We ran PBEsol+DMFT on TiPt3Zn2 in P4/mmm and found that its largest screened d-shell local moment in the paramagnetic phase is 0.287 μ_B, its max. d-shell μ_inst is 1.617 μ_B and its quasi-particle mass in units of the bare band mass is 1.179.